First-principles data

## SnU2Cs2Te6 (space group C2/m, no. 12)
r2SCAN+rVV10 results
EFG tensor eigenvalue V_zz for Cs: -7.84 ×10²¹ V/m²
η_Q(Cs): 0.25
absolute value of the nuclear quadrupole coupling constant of cesium: 0.650 MHz
highest-frequency Cs NQR line: 0.138 MHz
EFG tensor eigenvalue V_zz for Sn: -3.07 ×10²¹ V/m²
η_Q(Sn): 0.10